When ordered Rb0.5K0.5C [Pnma] is calculated with DFT-r2SCAN, the VB1–VB2 splitting is 0.00 eV.
When Na2ZnTiO4 [I-4] is calculated with DFT-r2SCAN, the average QTAIM atomic volume of Na is 9.0 Å³, the average QTAIM atomic volume of Zn is 11.3 Å³, the average QTAIM atomic volume of Ti is 8.4 Å³ and the average QTAIM atomic volume of O is 17.8 Å³.